With DFT (r2SCAN), we obtain for Li1 O4 Pu1 in P21/c, monoclinic an electron m* (∥ c) of 2.1 m0 and an electron effective mass m_e* along the b direction of 3.1 m0.
With r²SCAN+rVV10, we obtain for C11H19N3O6 in P-1, triclinic an electron m* at 7° relative to [01−1] of 4.1 m0 and a m_e* (8° from a*) of 28 m0.